Calculated properties

crystal & space group & case & functional & remark & result \\
\hline
alpha-Al2O3 & R-3c & In on Al's site, charge +1, spin 1/2, about C1 symmetry, nucleus: Al with 6 O at 1.85 to 1.97 Å, 3.23 Å from the atom with the most spin & HSE06 & - & aluminum-27 nuclear quadrupole coupling eQV_zz/h -2.33 MHz; nuclear quadrupole coupling asymmetry η 0.62; Voronoi atomic spin population ρ -0.003 electrons; N_s↑ − N_s↓ in the atom's PAW sphere -0.001 electrons; p-projected spin magnetization within the atom's PAW sphere -0.002 electrons \\
bare Ru(0001) versus methylated amorphous SiO2 (a model of SiOCH), with 2.8 Si-CH3 and 1.4 OH per nm² & - & initial uptake of bis(ethylcyclopentadienyl)ruthenium after the inhibitor diethyl sulfide (100 Pa; a layer with a one-molecule gap in each cell wherever it stays), precursor at 10 Pa & transition-state theory on r²SCAN+rVV10 (no better than guessing on published processes) & this method missed its lab check on sticking probabilities; first steps on ideal surfaces, not a film's selectivity; one patch of a glass that a learned potential made; the slab may have a lower form; this approach missed its lab check on selectivity; uptake on Ru(0001) is rough; uptake on SiOCH may be too high & log10 of the uptake selectivity for Ru(0001) over SiOCH (ratio of rates) at 250 °C 18.5; log10 of the uptake selectivity for Ru(0001) over SiOCH (ratio of rates) at 350 °C 15.1 \\
association complex formed by In(CH3)3 and Al(CH3)2Cl in the gas phase before they exchange ligands to yield In(CH3)2Cl and Al(CH3)3 & - & S = 0 & ωB97X-D3(BJ) & - & aluminum–carbon distance for the bond that the reaction forms 2.08 Å; bond order (Mayer) of the Al–C bond formed on going from reactants to products 0.71 \\
non-crystalline In-Zn oxide of metal composition In:Zn = 1:2 & - & O atom (bonded to 4 In; 3.02 Å from the defect) at an O vacancy holding one H (charge -1; as H on metal; the missing O was bonded to 1 In and 3 Zn; nearest metals In at 1.9 Å, Zn at 1.9 Å, Zn at 2.3 Å, Zn at 2.4 Å and Zn at 3.6 Å) & HSE06 on r²SCAN geometries & such values missed their lab check; a learned potential made the glass; it may ionize in a larger cell; metals trap two of the electrons, and in HSE06 such forms are almost never as stable as charge +1 & ¹⁷O QCC (C_Q) 2.24 MHz \\
bare RuAl(110) & - & C atom (bonded to H, 2 C and Ru, and to Ru of the surface; one of 2 alike) of intact adsorbed (benzene)(1,3-cyclohexadiene)ruthenium, coverage 1.00 per nm² & r²SCAN ΔSCF on r²SCAN+rVV10 geometries & not checked against measurements; partly dissociated, with a bond stretched by over 18%; at best metastable, as a reacted form is lower & core-level C 1s binding-energy shift (relative to C bonded to H, 2 C and Ru in gaseous Ru(C6H6)(chd), 1.42, 1.43 and 2.13 Å from its heavy neighbours, after adding the adsorbate-free surface's work function) 0.06 eV; initial-state part of the C 1s shift (relative to C bonded to H, 2 C and Ru in gaseous Ru(C6H6)(chd), 1.42, 1.43 and 2.13 Å from its heavy neighbours, after adding the adsorbate-free surface's work function) 2.53 eV; final-state (screening) part of the C 1s shift (relative to C bonded to H, 2 C and Ru in gaseous Ru(C6H6)(chd), 1.42, 1.43 and 2.13 Å from its heavy neighbours, after adding the adsorbate-free surface's work function) -2.47 eV \\
α-cristobalite SiO2(101) with 4.9 single silanols per nm² & - & band of the O-H stretch of weakly hydrogen-bonded OH bonded to Si (4 modes per cell), 1.6 nm² cell & HSE06-D3(BJ) & such values missed their lab check in r2SCAN+rVV10 & intensity-weighted band centre (harmonic) 3776 cm⁻¹ \\
reaction NO* → N* + O* on Si-terminated ZrSi2(021) (axes c < a < b) & - & - & harmonic transition-state theory on RPBE//rev-vdW-DF2 & no saddle was found on the path & log10 k_b (s⁻¹ per site, unit coverages) at 300 °C -16.5 \\
monoclinic ZnGaInO4 & #10 & substitutional Sn impurity at the Ga site complexed with a substitutional Mg impurity at the Zn site, Ga and Zn ordered in rows, charge +1, atom: Sn with 5 O at 1.97 to 2.12 Å, part of the defect & r²SCAN ΔSCF & such values missed their lab check, which had only other elements & Sn 3d core-level shift with respect to Sn_Ga in the +1 charge state 0.00 eV; initial-state Sn 3d binding-energy shift with respect to the Sn_Ga defect with charge +1 -0.01 eV; final-state relaxation contribution to the Sn 3d BE shift (reference: Sn on the Ga sublattice at charge +1) 0.01 eV \\
H2SO4-mediated Si–O bond hydrolysis in SiF3–OSi(OH)3 (SiO2 cluster model) in water & - & 3 additional explicit water molecules, 1 M preassociated etchant, associative pathway & PBE0-D3(BJ)/SMD//B3LYP-D4 & this method missed its lab check; the change with temperature is unreliable & log10 of the Eyring rate constant per bond (s⁻¹) at 80 °C and 1 M preassociated etchant 3.6; log10 of the Eyring rate constant per bond (s⁻¹) at 160 °C and 1 M preassociated etchant 3.4 \\
monoclinic HfO2 & - & substitutional As impurity at the Hf site, charge-state-specific ground-state geometry & DD-r²SCAN & not checked against measurements & trace of the relaxation volume tensor for q = -1, E_F at the VBM 8.1 Å³; relaxation volume in charge state -1 with the Fermi level at the conduction band minimum 6.8 Å³; dΔE_f/dε for (001) in-plane biaxial strain (positive in tension), q = -1, ε_F = 0 at the VBM -88 meV/%; first derivative of the defect formation energy with respect to tensile strain, [100] uniaxial stress, q = -1, Fermi level pinned at the top of the valence band -107 meV/% \\
CO2 adsorbate on Mo(321) & - & - & RPBE//rev-vdW-DF2 & the same calculation in rev-vdW-DF2 missed its lab check on binding energies & adsorption Gibbs free energy ΔG_ads(T, p) at T = 200 °C and p = 10 Pa, harmonic approximation 0.08 eV; adsorption Gibbs free energy ΔG_ads(T, p) at T = 300 °C and p = 10 Pa, harmonic approximation 0.33 eV; adsorption Gibbs free energy ΔG_ads(T, p) at T = 400 °C and p = 10 Pa, harmonic approximation 0.58 eV \\
non-crystalline In-Zn oxide of metal composition In:Zn = 1:3 & - & Zn atom (bonded to 4 O at 1.94 to 2.08 Å), undefected host, quenched structure no. 1 & r²SCAN with semicore states & such values missed their lab check; a learned potential made the glass & C_Q(⁶⁷Zn) 31.1 MHz \\